DFT results

formula	space group	system	functional	remark	substitution energy [eV]
Nb₂MnPd	P4/mmm, No. 123	Cu(Pd), 1 of 8 replaced	PET-OMat-S (machine-learned potential)	-	1.01
stannite Ag₂CdSnS₄	-	P(S), 1 of 16 replaced	TM	doubtful: it includes the strain energy of another functional's geometry	1.52
ordered Sn₁.₅Si₁.₅N₄	C2, No. 5	Ga(Si) (site 2 of 2), 1 of 6 replaced	HSE06	doubtful: it includes the strain energy of another functional's geometry	2.71
Cd7S6Se	P1	In substituting for Cd (site 4 of 7), 1 in 14	LDA	doubtful: it includes the strain energy of another functional's geometry	0.73
Ba₂InGa₃Ge₄	P4̄m2, No. 115	Zn(In), 1 of 4 replaced	HSE06	doubtful: it includes the strain energy of another functional's geometry	-0.31
Ba₂WInO₆	Fm3̄m, No. 225	Ca(Ba), 1 of 8 replaced	BLYP	doubtful: it includes the strain energy of another functional's geometry	0.75
PdSnF6	P-31c	Cr substituting for Pd, 1 in 6	r²SCAN+rVV10	-	-11.57
NbMo₄Pt₂Cu	P4̄m2, No. 115	Ag(Cu), 1 of 4 replaced	HSE06	-	0.95
purple plague (AuAl2)	Fm-3m	Sn substituting for Au, 1 in 16	r²SCAN	doubtful	1.72
Zn2SiO4	I-42d	Te substituting for Si, 1 in 4	HSE06	doubtful: it includes the strain energy of another functional's geometry	7.51
Ca3LaTi4O12	Pm	S substituting for O (site 4 of 8), 1 in 24	LDA	doubtful: it includes the strain energy of another functional's geometry	4.81
KInBr₃	P3̄, No. 147	Si(In) (site 2 of 2), 1 of 8 replaced	HSE06	-	2.25